compound  system  theory  remark  result
an isolated pair of neutral Co and Os atoms  lowest electronic state found, head-on collision, by centre-of-mass energy  scalar-relativistic ωB97M-V  not checked against measurements; lacks spin-orbit coupling, which matters here  distance of closest approach (at 1 eV) 1.783 Å; distance of closest approach (at 3 eV) 1.679 Å; distance of closest approach (at 10 eV) 1.486 Å; distance of closest approach (at 30 eV) 1.283 Å; distance of closest approach (at 100 eV) 1.059 Å
the aqueous cleavage of the Si-C bond of Si(NH2)3-CH2SiH3 (a cluster model of SiCN) by HF  3 further explicit waters, etchant at 1 mol/L, associative path  LC-ωPBE-D3(BJ)/SMD//B3LYP-D4  this method missed its lab check; probably overstates the barrier, as another protonated group would leave first  Gibbs energy barrier at 25 °C (largest rise from the reactants or any minimum reached first, even off the path) 139.9 kJ/mol; log10 of the Eyring rate per bond in s⁻¹ (25 °C, 1 mol/L of etchant) -11.7
clean (110) surface of molybdenum  Ta atom (bonded to 5 N, and to 4 Mo of the surface) of intact adsorbed Ta(NMe2)5, 0.89 nm⁻² coverage  r²SCAN ΔSCF on r²SCAN+rVV10 geometries  its lab check passed, but had no case like this; partly dissociated, with a bond stretched by over 18%; its calibration, in a metal, may not carry over; at best metastable, as a reacted form is lower; less sure for a transition metal in a compound  core-level Ta 4f7/2 binding energy (from the Fermi level, calibrated to one measured line) 23.83 eV
gaseous GeMe2I2  name: diiododimethylgermane  B2GP-PLYP-D3(BJ)//ωB97X-D3(BJ)  not checked against measurements  vertical ionization energy 8.98 eV; adiabatic ionization energy (the cation is rearranged) 8.65 eV; adiabatic electron affinity 1.18 eV
O atom loss from gaseous IrOBr3 to form IrBr3  -  B2GP-PLYP-D3(BJ)//ωB97X-D3(BJ)  not checked against measurements  bond dissociation energy at 0 K 4.43 eV
In-Ga-Zn oxide (amorphous, 1:3:2 metal atomic ratio)  O atom (neighbours Ga at 1.86 Å (which has 4 O), Ga at 1.88 Å (4 O), Zn at 1.95 Å (4 O); 2.39 Å from the defect) at an O vacancy (charge 0; the missing O was bonded to 2 In, 1 Ga and 1 Zn; nearest metals In at 1.8 Å, In at 1.9 Å, Ga at 2.2 Å, Zn at 2.5 Å and Ga at 3.6 Å), broadening = 1 eV, energy calibrated to expt. ZnO peak  LAK with a full core hole on r²SCAN geometries  such values missed their lab check; a learned potential made the glass  onset of the O K-edge absorption (where the cross-section reaches 0.25 Mb) 532.54 eV; centroid of the O K-edge absorption (over 528 to 548 eV) 538.89 eV; peak energy of the O K-edge absorption (1st of 3 peaks) 534.1 eV; peak energy of the O K-edge absorption (2nd of 3 peaks) 540.1 eV; peak energy of the O K-edge absorption (3rd of 3 peaks) 544.3 eV
model ruthenium native oxide, disordered RuO2 on Ru(0001), OH density 3.8 per nm²  reaction O-H* + WF6 → O-WF5* + HF, surface cell area 1.57 nm², p = 10 Pa  transition-state theory on rev-vdW-DF2//r²SCAN+rVV10  this method missed its lab check on sticking probabilities; a lower path may exist; includes a rearrangement of the surface; its electronic state is in doubt; one patch of a glass that a learned potential made; with estimated vibrations  Arrhenius activation energy of the reaction from the adsorbed state (250 °C) 0.77 eV; log10 of the rate constant of the reaction from the adsorbed state in s⁻¹ (250 °C) 5.9
gas-phase reaction Si(NMe2)3(O2CH) → Si(NMe2)3 + O2CH  -  a collision-limit estimate on ωB97M(2)//PBE0-D3(BJ)  not checked against measurements  log10 of an upper bound on the high-pressure rate constant in s⁻¹ (200 °C) -38.8; log10 of an upper bound on the high-pressure rate constant in s⁻¹ (300 °C) -28.6; log10 of an upper bound on the high-pressure rate constant in s⁻¹ (400 °C) -21.3
Ge–H cleavage of Ge(GeH3)3-H by HF2⁻ (germanium cluster model, aqueous)  microsolvated by 3 additional H2O, c(etchant) = 1 mol/L, direct path without an adduct  PBE0-D3(BJ)/SMD//B3LYP-D4  this method missed its lab check; the change with temperature is unreliable; ωB97M-V's barriers for Ge and SiGe are far above those from measured etch rates  log10 of the Eyring rate per bond in s⁻¹ (80 °C, 1 mol/L of etchant) -8.8
B1 MgO  point defect Au_Mg, q = +1, S = 2/2, without phonon–carrier scattering, n_def = 1×10²⁰ cm⁻³  PBEsol (partly with r²SCAN force constants) + T-matrix and Boltzmann transport  the same calculation in r2SCAN missed its lab check on dopants that give free carriers; the defect's scattering is probably a little low; leaves out scattering by the defect's spin or reorientation  mean phonon-defect scattering rate from the force-constant change alone (2 THz) 0.14 ns⁻¹; mean phonon-defect scattering rate from the force-constant change alone (3 THz) 0.71 ns⁻¹; mean phonon-defect scattering rate from the force-constant change alone (4 THz) 2.2 ns⁻¹; mean phonon-defect scattering rate from the force-constant change alone (6 THz) 9.9 ns⁻¹; mean phonon-defect scattering rate from the force-constant change alone (8 THz) 47 ns⁻¹; mean phonon-defect scattering rate from the force-constant change alone (12 THz) 150 ns⁻¹
free pair of neutral oxygen and rhodium atoms  classical trajectories on the repulsive branch of the lowest potential curve found, at the stated c.m. energy  scalar-relativistic MP2  not checked against measurements  momentum-transfer cross section (at 100 eV) 2.50 Å²; momentum-transfer cross section (at 300 eV) 1.56 Å²; momentum-transfer cross section (at 1000 eV) 0.816 Å²
N_O in amorphous In-Ga oxide (In:Ga = 1:2)  at an O site originally bonded to Ga at 1.79 Å, Ga at 1.83 Å  HISS  a learned potential made the glass; not checked against measurements, and a related check on crystals missed; one site in one model  transition level below conduction band (+1/-1) 1.20 eV; transition level above valence band (+1/-1) 2.81 eV
Ga dangling bond (backed by three N) with added H near the interface of Al2O3 on Al0.25Ga0.75N(0001)  0.8 Å deep in Al0.25Ga0.75N, interface 1, Ga-face (0001) Al0.25Ga0.75N/Al2O3  HSE  one site in one model; a lower structure may be missing; not checked against measurements  binding energy (positive if bound) relative to interstitial H 5.0 Å into the Al0.25Ga0.75N (Fermi level at mid-gap of Al0.25Ga0.75N) 0.9 eV; binding energy (positive if bound) relative to interstitial H 5.0 Å into the Al0.25Ga0.75N (Fermi level at the CBM of Al0.25Ga0.75N) 1.97 eV
gas-phase reaction Al(CH3)3 + Si(OCH3)(OSiH3)3 → Al(CH3O)(CH3)2 + Si(CH3)(OSiH3)3  second reactant: a molecular model of a methoxy group; surface modeled: silica  transition-state theory with Eckart tunneling on ωB97M-V//ωB97X-D3(BJ)  not checked against measurements  log10 of the rate constant in cm³ molecule⁻¹ s⁻¹ (100 °C, high-pressure limit) -20.7; log10 of the rate constant in cm³ molecule⁻¹ s⁻¹ (200 °C, high-pressure limit) -19.9; log10 of the rate constant in cm³ molecule⁻¹ s⁻¹ (300 °C, high-pressure limit) -19.3; log10 of the rate constant in cm³ molecule⁻¹ s⁻¹ (400 °C, high-pressure limit) -18.9
diamond cubic Si  (Se_Si + Va_Si) complex, charge 0, spin 1, about C3v symmetry, nucleus: Si with 4 Si at 2.36 Å, 3.96 Å from the atom with the most spin, mean of 3 alike  r²SCAN on HSE06 geometries  the ground state is unsure; the isotropic part lacks core polarization  isotropic ²⁹Si hyperfine coupling a -11.1 MHz; axial ²⁹Si hyperfine coupling b (A∥ = a + 2b) -1.62 MHz
amorphous In-Zn oxide (In:Zn = 2:1)  In atom (bonded to 5 O; 3.55 Å from the defect) at an O vacancy holding one H (charge +1; as H on metal; the missing O was bonded to 3 In; nearest metals In at 1.8 Å, In at 2.1 Å, In at 3.5 Å, In at 3.6 Å and In at 3.6 Å)  HSE06 on r²SCAN geometries  such values missed their lab check, which had only other elements; a learned potential made the glass; includes a lasting rearrangement of the glass; the sign means little, as η is near 1  quadrupole coupling C_Q of ¹¹⁵In 185 MHz
gas-phase reaction SiMe3(GeH3) → SiMe3 + GeH3  -  a collision-limit estimate on r²SCAN-D4//PBE0-D3(BJ)  not checked against measurements  log10 of an upper bound on the high-pressure rate constant in s⁻¹ (200 °C) -14.2; log10 of an upper bound on the high-pressure rate constant in s⁻¹ (300 °C) -8.6; log10 of an upper bound on the high-pressure rate constant in s⁻¹ (400 °C) -4.6
OH-functionalized amorphous SiO2 (4.1 groups/nm²)  reaction O-H* + WF6 → O-WF5* + HF (first ligand exchange), slab area 1.45 nm² per cell  r²SCAN+rVV10  one patch of a glass that a learned potential made  zero-point correction to the activation barrier (from the adsorbed state) -0.01 eV; zero-point correction to the transition-state energy (relative to the separated reactants) -0.01 eV; zero-point correction to the adsorption energy before reaction 0.00 eV; zero-point correction to the reaction energy (from the separated reactants to the separated products) -0.10 eV
second intermediate in the aqueous cleavage of the Ga-O bond of Ga(OH)2(H2O)-OSi(OH)3 (a cluster model of a silicate of Ga) by HF with H3O⁺  3 further explicit waters, etchant at 1 mol/L, its parts already together, a path on which the metal first binds the new group; at this point: with the bond whole and a new group other than water on the metal  B3LYP-D4/C-PCM  -  Ga-O distance (bond to the leaving group) 2.107 Å; Ga-F distance (new bond) 1.855 Å; angle between the new bond and the bond to the leaving group 170 degrees
oxygen vacancy with incorporated nitrogen near the interface between amorphous SiO2 and the amorphous InGaZnO4 beneath it  0.3 Å into the a-SiO2 from interface 1  r²SCAN  one site in one model; includes a wider rearrangement of the stack; not checked against measurements  binding energy (positive if bound) relative to a free N atom (charge +1 before and after) 4.62 eV
N_O in amorphous In-Zn oxide (In:Zn = 5:1)  on a fourfold-coordinated O site with In neighbors at 2.08, 2.13, 2.17 and 2.27 Å in the defect-free host  HSE  a learned potential made the glass; not checked against measurements, and a related check on crystals missed; a single hole may be bound too weakly; one site in one model  effective correlation energy U -0.38 eV
gallium-doped Hf0.5Zr0.5O2 in the polar Pca2_1 phase, Ga on 12.5% of cation sites with compensating V_O on 3.12% of O sites  unstressed, one Hf14Zr14Ga4O62 special quasi-random structure, single-domain, long axis labelled 1, positive 3 along the polarization relative to the fluorite parent phase  r²SCAN+rVV10  -  clamped-ion piezoelectric constant e33 0.44 C/m²; internal-strain part of the piezoelectric constant e33 -1.84 C/m²; clamped-ion elastic constant C33 437 GPa
elementary step cyclo[C(CHCH)CCHCHCH]* + O* -> cyclo[C(CHC)CCHCHCH]* + OH* on the Rh(211) surface  -  optB88-vdW//rev-vdW-DF2  not checked against measurements  reaction energy (each species adsorbed separately) -0.15 eV
amorphous InGaZnO4 of low density (5.53 g/cm³)  In atom (neighbours O at 2.04, 2.05, 2.06, 2.15 and 2.62 Å; nearest metal In at 3.15 Å; 2.63 Å from the defect) at interstitial H (charge +1; as a hydroxyl; nearest metals Zn at 2.3 Å, Ga at 2.5 Å, In at 2.6 Å, Zn at 2.8 Å and In at 2.9 Å)  r²SCAN ΔSCF  not checked against measurements; a learned potential made the glass; without the cell's charged background, about 0.2 eV higher per unit of positive charge  core-level In 3d binding-energy shift (relative to its element's mean in the defect-free film) 0.63 eV